one Mn atom on free-standing monolayer 1H-WS2 with two neighbouring S vacancies in the upper face, where it lands from above; r2SCAN+rVV10; Bader charge of Mn: 0.61 e; Hirshfeld moment of Mn: 3.86 μB; net spin moment: 3 μB; shortest Mn-W distance: 2.60 Å